Computed values

m-HfO$_{2}$, Hf-site vacancy (V$_\text{Hf}$), charge -3, spin 1/2, about C1 symmetry, nucleus: Hf with 7 O at 2.06 to 2.22 Å, 3.17 Å from the atom with the most spin
functional: HSE06
remark: this charge is never the stable one; the isotropic part lacks core polarization
principal ¹⁷⁷Hf hyperfine value (smallest in size): -3.38 MHz
principal ¹⁷⁷Hf hyperfine value (middle in size): -3.43 MHz
principal ¹⁷⁷Hf hyperfine value (largest in size): -3.78 MHz

HfZrO$_{4}$ (Pc), La-on-Zr substitution (La$_\text{Zr}$), polar orthorhombic phase, Hf and Zr in alternate (001) planes, charge +1, spin 1, about C1 symmetry, nucleus: Hf with 7 O at 2.02 to 2.27 Å, 7.73 Å from the atom with the most spin
functional: HSE06
remark: a lower, rearranged state exists; the defect's images may have set the spin's place; the isotropic part lacks core polarization
principal ¹⁷⁷Hf hyperfine value (smallest in size): 5.32 MHz
principal ¹⁷⁷Hf hyperfine value (middle in size): 5.48 MHz
principal ¹⁷⁷Hf hyperfine value (largest in size): 12.9 MHz